Calculations on F substituting for O neighboring an O vacancy in zircon-type ZrSiO4 (charge 0, spin 1/2, about Cs symmetry, nucleus: Zr with 7 O at 2.08 to 2.29 Å and 1 F at 2.09 Å, 4.37 Å from the atom with the most spin) with r2SCAN on HSE06 geometries (remark: this charge is never the stable one) yield a Voronoi atomic spin population ρ of 0.007 electrons.
With DFT-HSE06, we obtain for Ga substituting for Mg neighboring Ti substituting for Mg in rock-salt MgO (charge 0, spin 1/2, about C2v symmetry, nucleus: Ti with 6 O at 2.05 to 2.34 Å, part of the defect and with the most spin) (remark: this charge is never the stable one) a Voronoi atomic spin population ρ of 0.994 electrons, a spin-up minus spin-down s occupation in the atom's PAW sphere of 0.008 electrons, a p-projected spin magnetization within the atom's PAW sphere of 0.010 electrons and an atomic d spin population ρ_d (PAW sphere) of 0.933 electrons.
Calculations on Re on Sn's site in rutile SnO2 (space group P42/mnm) (charge +2, spin 1/2, about D2h symmetry, nucleus: Re with 6 O at 1.89 to 1.94 Å, part of the defect and with the most spin) with DD-PBE0 on HSE06 geometries yield a Voronoi atomic spin population ρ of 0.765 electrons.
With DD-PBE0 on HSE06 geometries, we obtain for interstitial Fe in diamond-cubic Ge (space group Fd-3m) (at the measured lattice, charge +1, spin 3/2, about C3v symmetry, nucleus: Ge with 4 Ge at 2.44 to 2.45 Å, 4.73 Å from the atom with the most spin, mean of 3 alike) a Voronoi atomic spin population ρ of 0.005 electrons.
Calculations on interstitial Rh in 4H-SiC (space group P63mc) (4H polytype, charge +2, spin 1/2, about Cs symmetry, nucleus: Si with 4 C at 1.85 to 1.94 Å, 2.65 Å from the atom with the most spin) with DD-PBE0 on HSE06 geometries yield a Voronoi atomic spin population ρ of 0.006 electrons.
Calculations on F substituting for O neighboring N substituting for O in zircon-type HfSiO4 (charge -1, spin 1/2, about Cs symmetry, nucleus: O with 1 Si at 1.65 Å and 2 Hf at 2.08 to 2.25 Å, 1.65 Å from the atom with the most spin, mean of 2 alike) with r2SCAN on HSE06 geometries (remark: this charge is never the stable one) yield a Voronoi atomic spin population ρ of 0.045 electrons.
Calculations on W on Al's site in wurtzite AlN (space group P63mc) (charge -1, spin 2, about Cs symmetry, nucleus: Al with 4 N at 1.85 to 1.91 Å, 3.07 Å from the atom with the most spin) with DFT-HSE06 (remark: sensitive to the k-mesh) yield a Voronoi atomic spin population ρ of 0.013 electrons, a spin-up minus spin-down s occupation in the atom's PAW sphere of 0.003 electrons, a p-projected spin magnetization within the atom's PAW sphere of 0.004 electrons and an atomic d spin population ρ_d (PAW sphere) of 0.002 electrons.
With DFT-HSE06, we obtain for Hf substituting for Ga in zinc-blende GaP (space group F-43m, #216) (charge -1, spin 1, about C3v symmetry, nucleus: Hf with 4 P at 2.48 to 2.49 Å, part of the defect and with the most spin) a Voronoi atomic spin population ρ of 0.940 electrons, a spin-up minus spin-down s occupation in the atom's PAW sphere of 0.005 electrons, a p-projected spin magnetization within the atom's PAW sphere of 0.004 electrons and an atomic d spin population ρ_d (PAW sphere) of 0.659 electrons.
Calculations on Co substituting for Y in C-type Y2O3 (charge +2, spin 3, on the Y site with 6 O at a mean 2.28 Å, about C1 symmetry, nucleus: Y with 6 O at 2.20 to 2.45 Å, 3.81 Å from the atom with the most spin) with DD-PBE0 on HSE06 geometries (remark: a lower, rearranged state exists) yield a Voronoi atomic spin population ρ of -0.008 electrons.
Calculations on Ge substituting for La neighboring a La vacancy in A-La2O3 (charge -1, spin 1/2, about C1 symmetry, nucleus: La with 7 O at 2.34 to 2.71 Å, 2.71 Å from the atom with the most spin) with DFT-HSE06 (remark: this charge is never the stable one) yield a Voronoi atomic spin population ρ of -0.006 electrons, a p-projected spin magnetization within the atom's PAW sphere of -0.001 electrons, an atomic d spin population ρ_d (PAW sphere) of -0.003 electrons and a f-projected spin magnetization within the atom's PAW sphere of -0.001 electrons.
Calculations on Co substituting for Ti in anatase TiO2 (charge 0, spin 1/2, about C2v symmetry, nucleus: Ti with 6 O at 1.92 to 2.00 Å, 3.03 Å from the atom with the most spin, mean of 2 alike) with PBEsol on HSE06 geometries (remark: a lower, rearranged state exists) yield a Voronoi atomic spin population ρ of 0.001 electrons.
Calculations on Hf substituting for Al neighboring Hf substituting for Al in θ-Al2O3 (charge +1, spin 1/2, on the Al site with 6 O at a mean 1.93 Å and the Al site with 6 O at a mean 1.93 Å, about Cs symmetry, nucleus: Hf with 6 O at 2.02 to 2.15 Å, part of the defect and with the most spin, mean of 2 alike) with DFT-HSE06 yield a Voronoi atomic spin population ρ of 0.344 electrons, a spin-up minus spin-down s occupation in the atom's PAW sphere of 0.002 electrons, a p-projected spin magnetization within the atom's PAW sphere of 0.005 electrons and an atomic d spin population ρ_d (PAW sphere) of 0.315 electrons.
With PBEsol on HSE06 geometries, we obtain for Cl on O's site next to interstitial H in monoclinic ZrO2 (space group P21/c) (charge +1, spin 1/2, on the O site with 3 Zr at a mean 2.09 Å, about C1 symmetry, nucleus: Zr with 7 O at 2.05 to 2.29 Å, 3.17 Å from the atom with the most spin) (remark: this charge is never the stable one) a Voronoi atomic spin population ρ of 0.133 electrons.
With DD-PBE0 on HSE06 geometries, we obtain for Mg substituting for Hf neighboring Nb substituting for Hf in monoclinic HfO2 (space group P2_1/c, #14) (charge -2, spin 1/2, about C1 symmetry, nucleus: Hf with 7 O at 2.05 to 2.25 Å, 3.39 Å from the atom with the most spin) a Voronoi atomic spin population ρ of 0.007 electrons.
Calculations on Pb substituting for Ga in α-GaN (charge 0, spin 1/2, about C3v symmetry, nucleus: Pb with 4 N at 2.23 to 2.25 Å, part of the defect, 2.25 Å from the atom with the most spin) with DFT-HSE06 yield a Voronoi atomic spin population ρ of 0.190 electrons, a spin-up minus spin-down s occupation in the atom's PAW sphere of 0.195 electrons, a p-projected spin magnetization within the atom's PAW sphere of -0.050 electrons and an atomic d spin population ρ_d (PAW sphere) of 0.001 electrons.
With DFT-HSE06, we obtain for Pd substituting for Zn in wurtzite ZnO (space group P6_3mc, #186) (charge +2, spin 1, about C3v symmetry, nucleus: Pd with 5 O at 1.99 to 2.01 Å, part of the defect and with the most spin) a Voronoi atomic spin population ρ of 0.930 electrons, a spin-up minus spin-down s occupation in the atom's PAW sphere of -0.006 electrons, a p-projected spin magnetization within the atom's PAW sphere of 0.026 electrons, an atomic d spin population ρ_d (PAW sphere) of 0.863 electrons and a f-projected spin magnetization within the atom's PAW sphere of 0.001 electrons.
With DD-PBE0 on HSE06 geometries, we obtain for substitutional Au neighboring Na at an interstitial site in Si-I (charge +1, spin 1/2, about Cs symmetry, nucleus: Si with 3 Si at 2.33 to 2.36 Å and 1 Au at 2.42 Å, with the most spin, mean of 2 alike) (remark: the ground state is unsure) a Voronoi atomic spin population ρ of 0.158 electrons.
Calculations on Ni substituting for Si in sinoite (Si2N2O) (charge -1, spin 3/2, about C1 symmetry, nucleus: Si with 1 O at 1.59 Å and 3 N at 1.73 to 1.74 Å, 3.15 Å from the atom with the most spin) with DFT-HSE06 yield a Voronoi atomic spin population ρ of 0.010 electrons, a spin-up minus spin-down s occupation in the atom's PAW sphere of 0.002 electrons, a p-projected spin magnetization within the atom's PAW sphere of 0.004 electrons and an atomic d spin population ρ_d (PAW sphere) of 0.005 electrons.
With r2SCAN on HSE06 geometries, we obtain for S substituting for O neighboring Na at an interstitial site in α-quartz SiO2 (space group P3_221, #154) (charge 0, spin 1/2, about C1 symmetry, nucleus: Si with 3 O at 1.69 to 1.73 Å and 1 S at 2.24 Å, with the most spin) a Voronoi atomic spin population ρ of 0.602 electrons.
With PBEsol on HSE06 geometries, we obtain for Al substituting for Zr neighboring W substituting for Hf in ordered Hf0.5Zr0.5O2 (space group Pc, #7) (polar orthorhombic phase, Hf and Zr in alternate (001) planes, charge -3, spin 1, about C1 symmetry, nucleus: W with 6 O at 2.09 to 2.26 Å and 1 Zr at 2.77 Å, part of the defect and with the most spin) a Voronoi atomic spin population ρ of 1.383 electrons.
Calculations on N on As's site next to S on As's site in zinc-blende GaAs (space group F-43m) (charge 0, spin 1/2, about Cs symmetry, nucleus: Ga with 4 As at 2.45 to 2.47 Å, 7.57 Å from the atom with the most spin) with DD-PBE0 on HSE06 geometries (remark: this charge is never the stable one; probably depends on the cell's size) yield a Voronoi atomic spin population ρ of 0.013 electrons.
With r2SCAN on HSE06 geometries, we obtain for Ir on Si's site in β-Si3N4 (space group P63/m) (charge -1, spin 1, about Cs symmetry, nucleus: Ir with 5 N at 1.94 to 2.51 Å, part of the defect and with the most spin) (remark: the ground state is unsure) a Voronoi atomic spin population ρ of 1.164 electrons.
Calculations on Mn on Ti's site in tetragonal SrTiO3 (space group I4/mcm) (charge -2, spin 5/2, about Ci symmetry, nucleus: Ti with 6 O at 1.81 to 2.03 Å, 3.88 Å from the atom with the most spin, mean of 4 alike) with DFT-HSE06 (remark: some of the distortion may be the host's own) yield a Voronoi atomic spin population ρ of 0.032 electrons, a spin-up minus spin-down s occupation in the atom's PAW sphere of 0.001 electrons, a p-projected spin magnetization within the atom's PAW sphere of 0.001 electrons and an atomic d spin population ρ_d (PAW sphere) of 0.033 electrons.
Calculations on Fe substituting for Si in zinc-blende Si0.5Ge0.5 (an ordered alloy, charge -1, spin 5/2, about Td symmetry, nucleus: Ge with 3 Si at 2.39 Å and 1 Fe at 2.43 Å, 2.43 Å from the atom with the most spin, mean of 4 alike) with DD-PBE0 on HSE06 geometries (remark: the ground state is unsure) yield a Voronoi atomic spin population ρ of 0.116 electrons.